Q: What does VASP (PBEsol with hybrid band edges) give for magnesium-doped InP with a dopant concentration of 10^19.25 cm⁻³, grown at 1000 °C with anion share 0.65 and a hydrogen partial pressure of 10^0 bar?
A: The log10 hole carrier concentration (cm-3) is 18.35, the log₁₀ solid solubility (cm⁻³) is 19.32 and the supersaturation Δμ is -0.0130 eV.

Q: What does VASP (PBEsol with hybrid band edges) give for MoSe₂:Nb ([Nb] = 10^20 cm⁻³, growth temperature 1100 °C, anion share 0.65)?
A: The log10 hole carrier concentration (cm-3) is 19.07, the log₁₀ solid solubility (cm⁻³) is 20.77 and the supersaturation Δμ is -0.573 eV.

Task: estimate the VASP (PBEsol with hybrid band edges) result for AlSb:Zn ([Zn] = 10^17.55 cm⁻³, growth temperature 400 °C, anion share 0.3).
Answer: log10 hole carrier concentration (cm-3) 17.48, acceptor level EA 0.0335 eV, common logarithm of the compensating charge per cubic centimetre 12.28 and supersaturation Δμ -0.235 eV

Task: estimate the VASP (PBEsol with hybrid band edges) result for SnS with 50% SnSe, doped with 10^18.9 cm⁻³ Na, grown at 450 °C with anion share 1.
Answer: log10 hole carrier concentration (cm-3) 19.12, common logarithm of the compensating charge per cubic centimetre 12.56, log₁₀ solid solubility (cm⁻³) 20.03 and supersaturation Δμ -0.324 eV

Q: What does HSE (33% exact exchange) defect energies in mass action give for GaSb–AlSb alloy (40% AlSb) doped with Zn to 10^18 cm⁻³, grown at 520 °C, anion share 0.5 and a hydrogen partial pressure of 10^−3 bar, with a post-growth anneal at 350 °C?
A: The log10 hole carrier concentration (cm-3) is 17.92, the log₁₀ solid solubility (cm⁻³) is 20.10 and the supersaturation Δμ is -0.730 eV.

Q: What does VASP (PBEsol with hybrid band edges) give for Ge, doped with 10^19.8 cm⁻³ Ga, grown at 575 °C?
A: The log10 hole carrier concentration (cm-3) is 19.80 and the supersaturation Δμ is -0.284 eV.

Q: What does VASP (PBEsol with hybrid band edges) give for GaSe:Zn ([Zn] = 10^16 cm⁻³, growth temperature 450 °C, anion share 0.9)?
A: The log10 hole carrier concentration (cm-3) is 15.24, the acceptor level EA is 0.239 eV, the common logarithm of the compensating charge per cubic centimetre is 14.91, the log₁₀ solid solubility (cm⁻³) is 15.81 and the supersaturation Δμ is 0.0523 eV.

Q: What does VASP (PBEsol) give for AlSb–GaSb alloy (4% GaSb) doped with Zn to 10^19.5 cm⁻³, grown at 450 °C, anion share 0.5 and a hydrogen partial pressure of 10^−3 bar, with a post-growth anneal at 350 °C?
A: The log10 hole carrier concentration (cm-3) is 19.50, the acceptor level EA is 0.0295 eV, the common logarithm of the compensating charge per cubic centimetre is 12.78 and the supersaturation Δμ is -0.158 eV.

Task: estimate the VASP (PBEsol with hybrid band edges) result for cadmium-doped InSe with a dopant concentration of 10^17.68 cm⁻³, grown at 650 °C with anion share 0.77 and a hydrogen partial pressure of 10^0 bar.
Answer: log10 hole carrier concentration (cm-3) 1.023, common logarithm of the compensating charge per cubic centimetre 17.93, log₁₀ solid solubility (cm⁻³) 18.45 and supersaturation Δμ -0.234 eV

Task: estimate the VASP (PBEsol with hybrid band edges) result for 4H-SiC, doped with 10^18.5 cm⁻³ Al, grown at 1700 °C with anion share 1 and 10^−1 bar of hydrogen (remark: hydrogen from H2 or its compound with the anion, whichever gives it the lower chemical potential).
Answer: log10 hole carrier concentration (cm-3) 16.24, common logarithm of the compensating charge per cubic centimetre 14.35 and supersaturation Δμ -0.797 eV

Q: What does VASP (PBEsol) give for SnS:Na ([Na] = 10^18.8 cm⁻³, growth temperature 500 °C, anion share 1)?
A: The log10 hole carrier concentration (cm-3) is 19.71, the acceptor level EA is 0.00140 eV, the common logarithm of the compensating charge per cubic centimetre is 12.11 and the supersaturation Δμ is -0.440 eV.

Task: estimate the VASP (PBEsol with hybrid band edges) result for ZnTe:P,S ([P] = 10^18.9 cm⁻³, [S] = 10^19.5 cm⁻³) grown at 800 °C with anion share 0.3.
Answer: log10 hole carrier concentration (cm-3) 18.90, common logarithm of the compensating charge per cubic centimetre 16.89, log₁₀ solid solubility (cm⁻³) 18.85 and supersaturation Δμ 0.0232 eV

Task: estimate the VASP (PBEsol with hybrid band edges) result for 10^18 cm⁻³ K-doped CuInSe₂ from growth at 950 °C, Cu share 0.5 and anion share 0.8.
Answer: log10 hole carrier concentration (cm-3) 13.05, common logarithm of the compensating charge per cubic centimetre 20.6 and supersaturation Δμ 0.475 eV

Task: estimate the HSE06 defect energies with mass action result for WS₂:Nb ([Nb] = 10^20.55 cm⁻³, growth temperature 1100 °C, anion share 0.88).
Answer: log10 hole carrier concentration (cm-3) 20.55 and supersaturation Δμ -0.112 eV

Q: What does VASP (PBEsol with hybrid band edges) give for SnSe, doped with 10^19.5 cm⁻³ Na and 10^19.4 cm⁻³ Pb, grown at 350 °C with anion share 1?
A: The log10 hole carrier concentration (cm-3) is 19.50, the acceptor level EA is 0.00163 eV, the common logarithm of the compensating charge per cubic centimetre is 14.12, the log₁₀ solid solubility (cm⁻³) is 19.62 and the supersaturation Δμ is -0.0326 eV.

Task: estimate the HSE (25% exact exchange in Si, 33% in Ge) defect energies with mass action result for silicon with boron and phosphorus concentrations of 10^19.9 and 10^16 cm⁻³ respectively, grown at 1200 °C under a hydrogen partial pressure of 10^−4 bar and post-annealed at 600 °C.
Answer: log10 hole carrier concentration (cm-3) 19.90 and supersaturation Δμ 0.118 eV

Task: estimate the HSE06 defect energies with mass action result for MoS₂–WS₂ alloy (30% WS₂) doped with Ta to 10^20.7 cm⁻³, grown at 800 °C, anion share 1 and a hydrogen partial pressure of 10^−4 bar, with a post-growth anneal at 675 °C (remark: hydrogen from H2 or its compound with the anion, whichever gives it the lower chemical potential).
Answer: log10 hole carrier concentration (cm-3) 20.70 and supersaturation Δμ 0.213 eV

Q: What does VASP (PBEsol with hybrid band edges) give for 800 °C-grown ZnSe + 11% ZnTe alloy (anion share 0.5, As dopant at 10^17 atoms/cm³)?
A: The log10 hole carrier concentration (cm-3) is 12.23, the log₁₀ solid solubility (cm⁻³) is 16.55 and the supersaturation Δμ is 0.132 eV.

Q: What does HSE (33% exact exchange) defect energies in mass action give for SnS:Na,Sb ([Na] = 10^20.5 cm⁻³, [Sb] = 10^20.4 cm⁻³) grown at 700 °C with anion share 0.8?
A: The log10 hole carrier concentration (cm-3) is 19.90, the log₁₀ solid solubility (cm⁻³) is 20.56 and the supersaturation Δμ is -0.0574 eV.

Q: What does HSE (33% exact exchange) defect energies in mass action give for InP–AlP alloy (15% AlP) doped with Mg to 10^18.3 cm⁻³, grown at 720 °C, anion share 0.75 and a hydrogen partial pressure of 10^−1 bar, with a post-growth anneal at 550 °C?
A: The log10 hole carrier concentration (cm-3) is 17.40.

Task: estimate the VASP (PBEsol) result for GaAs:Zn ([Zn] = 10^20.46 cm⁻³, growth temperature 900 °C, anion share 0.72).
Answer: log10 hole carrier concentration (cm-3) 20.46, log₁₀ solid solubility (cm⁻³) 20.86 and supersaturation Δμ -0.282 eV

Task: estimate the VASP (PBEsol) result for MgTe:As ([As] = 10^19.9 cm⁻³, growth temperature 1000 °C, anion share 0.3).
Answer: log10 hole carrier concentration (cm-3) 18.41, log₁₀ solid solubility (cm⁻³) 18.63 and supersaturation Δμ 0.548 eV

Q: What does VASP (PBEsol with hybrid band edges) give for Si with 8% Ge, doped with 10^19.8 cm⁻³ Ga, grown at 900 °C?
A: The log10 hole carrier concentration (cm-3) is 19.80, the acceptor level EA is 0.0403 eV and the supersaturation Δμ is 0.0933 eV.

Task: estimate the DFT code (r²SCAN) result for 1050 °C-grown WS₂ + 50% WSe₂ alloy (anion share 0.7, Nb dopant at 10^19.6 atoms/cm³).
Answer: log10 hole carrier concentration (cm-3) 19.31, acceptor level EA 0.0960 eV, log₁₀ solid solubility (cm⁻³) 20.93 and supersaturation Δμ -0.804 eV